First-principles data

| crystal | symmetry | functional | result |
|---|---|---|---|
| BaMnO4 | P212121 | r²SCAN+U | effective density of states at the valence band edge at room temperature 8.6e+20 cm^-3; E(VB) − E(VB−1) in the spin channel of the valence-band maximum 0.00 eV; energy separation between the spin-up and spin-down valence-band maxima 1.38 eV |
| triclinic CuC4N10H10Br2 | P-1, triclinic | r²SCAN+rVV10 | effective density of states at the valence band edge at room temperature 6.7e+20 cm^-3; E(VB) − E(VB−1) in the spin channel of the valence-band maximum 0.21 eV; energy separation between the spin-up and spin-down valence-band maxima 0.11 eV |
| triclinic C26H18Br2Cl2CuN4O6S2 | P-1, triclinic | r²SCAN+rVV10 | effective density of states at the valence band edge at room temperature 3.3e+20 cm^-3; E(VB) − E(VB−1) in the spin channel of the valence-band maximum 0.13 eV; energy separation between the spin-up and spin-down valence-band maxima 0.03 eV |
| KCuOsCl6 | C2 | r²SCAN+rVV10 | effective density of states at the valence band edge at room temperature 3.2e+20 cm^-3; E(VB) − E(VB−1) in the spin channel of the valence-band maximum 0.12 eV; energy separation between the spin-up and spin-down valence-band maxima 0.35 eV |
| monoclinic VTl3Cl7 | Cm, monoclinic | r²SCAN+U+rVV10 | effective density of states at the valence band edge at room temperature 1.1e+20 cm^-3; E(VB) − E(VB−1) in the spin channel of the valence-band maximum 0.10 eV; energy separation between the spin-up and spin-down valence-band maxima 0.05 eV |
| cubic MoK3F6 | Fm-3m, cubic | r²SCAN+U | effective density of states at the valence band edge at room temperature 3e+21 cm^-3; E(VB) − E(VB−1) in the spin channel of the valence-band maximum 0.00 eV |
| rhombohedral Eu2SeAt2 | R-3m, rhombohedral | r²SCAN+rVV10 | effective density of states at the valence band edge at room temperature 2.5e+20 cm^-3; E(VB) − E(VB−1) in the spin channel of the valence-band maximum 0.00 eV; energy separation between the spin-up and spin-down valence-band maxima 2.16 eV |
| Ag2MnTeO6 | R3 | r²SCAN+U | effective density of states at the valence band edge at room temperature 7.9e+20 cm^-3; E(VB) − E(VB−1) in the spin channel of the valence-band maximum 0.00 eV; energy separation between the spin-up and spin-down valence-band maxima 0.05 eV |
| monoclinic ordered Cs1.5Li0.5PuSe3 | C2/m, monoclinic | r²SCAN+rVV10 | effective density of states at the valence band edge at room temperature 4.8e+20 cm^-3; E(VB) − E(VB−1) in the spin channel of the valence-band maximum 0.00 eV; energy separation between the spin-up and spin-down valence-band maxima 0.54 eV |
| NiP4O11 | P-1 | r²SCAN+U | effective density of states at the valence band edge at room temperature 2e+20 cm^-3; E(VB) − E(VB−1) in the spin channel of the valence-band maximum 0.02 eV; energy separation between the spin-up and spin-down valence-band maxima 0.17 eV |
| rhombohedral RhCu3O6 | R3, rhombohedral | r²SCAN | effective density of states at the valence band edge at room temperature 2e+20 cm^-3; E(VB) − E(VB−1) in the spin channel of the valence-band maximum 0.18 eV; energy separation between the spin-up and spin-down valence-band maxima 0.05 eV |
| monoclinic CuEr2B4O10 | P2_1/c, monoclinic | r²SCAN | effective density of states at the valence band edge at room temperature 1.2e+21 cm^-3; E(VB) − E(VB−1) in the spin channel of the valence-band maximum 0.00 eV; energy separation between the spin-up and spin-down valence-band maxima 0.34 eV |
| rhombohedral Zr4GdLa3O14 | R-3m, rhombohedral | r²SCAN | effective density of states at the valence band edge at room temperature 1.9e+20 cm^-3; E(VB) − E(VB−1) in the spin channel of the valence-band maximum 0.00 eV; energy separation between the spin-up and spin-down valence-band maxima 0.04 eV |
| monoclinic Pu2AgK2S6 | C2/m, monoclinic | r²SCAN+rVV10 | effective density of states at the valence band edge at room temperature 1.8e+20 cm^-3; E(VB) − E(VB−1) in the spin channel of the valence-band maximum 0.00 eV; energy separation between the spin-up and spin-down valence-band maxima 0.24 eV |
| rhombohedral CsCrN6H18Cl4O8 | R-3, rhombohedral | r²SCAN+U+rVV10 | effective density of states at the valence band edge at room temperature 1.2e+21 cm^-3; E(VB) − E(VB−1) in the spin channel of the valence-band maximum 0.00 eV; energy separation between the spin-up and spin-down valence-band maxima 0.19 eV |
| monoclinic PuLaK2S4 | P2/m, monoclinic | r²SCAN+rVV10 | effective density of states at the valence band edge at room temperature 2e+20 cm^-3; E(VB) − E(VB−1) in the spin channel of the valence-band maximum 0.00 eV; energy separation between the spin-up and spin-down valence-band maxima 1.60 eV |
| Ni(NO3)2 | Pa-3 | r²SCAN+U | effective density of states at the valence band edge at room temperature 2.5e+20 cm^-3; E(VB) − E(VB−1) in the spin channel of the valence-band maximum 0.00 eV; energy separation between the spin-up and spin-down valence-band maxima 0.69 eV |
| triclinic PaCo3O6 | P-1, triclinic | r²SCAN+U | effective density of states at the valence band edge at room temperature 3.6e+19 cm^-3; E(VB) − E(VB−1) in the spin channel of the valence-band maximum 0.20 eV; energy separation between the spin-up and spin-down valence-band maxima 0.43 eV |
| monoclinic MoCr3La2Sr2O12 | C2/m, monoclinic | r²SCAN+U | effective density of states at the valence band edge at room temperature 3.4e+20 cm^-3; E(VB) − E(VB−1) in the spin channel of the valence-band maximum 0.38 eV; energy separation between the spin-up and spin-down valence-band maxima 0.46 eV |
| triclinic Ti3O5F | P-1, triclinic | r²SCAN+U | effective density of states at the valence band edge at room temperature 1.9e+20 cm^-3; E(VB) − E(VB−1) in the spin channel of the valence-band maximum 0.27 eV; energy separation between the spin-up and spin-down valence-band maxima 2.22 eV |
| trigonal ULiNaBr6 | P-31c, trigonal | r²SCAN+U | effective density of states at the valence band edge at room temperature 9.4e+20 cm^-3; E(VB) − E(VB−1) in the spin channel of the valence-band maximum 0.00 eV; energy separation between the spin-up and spin-down valence-band maxima 0.75 eV |
| trigonal RuCoLiF6 | P-31c, trigonal | r²SCAN+U | effective density of states at the valence band edge at room temperature 2.3e+21 cm^-3; E(VB) − E(VB−1) in the spin channel of the valence-band maximum 0.00 eV; energy separation between the spin-up and spin-down valence-band maxima 0.29 eV |
| CsPu3F9 | Amm2 | r²SCAN | effective density of states at the valence band edge at room temperature 1.2e+20 cm^-3; E(VB) − E(VB−1) in the spin channel of the valence-band maximum 0.38 eV |
| monoclinic MnSe2O6 | P2_1/c, monoclinic | r²SCAN+U | effective density of states at the valence band edge at room temperature 1.5e+20 cm^-3; E(VB) − E(VB−1) in the spin channel of the valence-band maximum 0.00 eV; energy separation between the spin-up and spin-down valence-band maxima 0.24 eV |